Computed values

r2SCAN+D3(BJ) gives neutral Se on the S site in PtSSe3Ta (P3m1) (periodic cell with 24 atoms) an average displacement of first-nearest-neighbor atoms away from the defect site of 0.165 Å and a maximum atomic displacement in the host lattice of 0.214 Å.